At the DFT-r2SCAN level, zinc blende GaN with Lu on 16.7% of the cation sites (stress-free, one quasi-random Ga40Lu8N48 cell) (remark: not checked against measurements) shows an energy relative to the wurtzite phase of 39.5 meV per formula unit.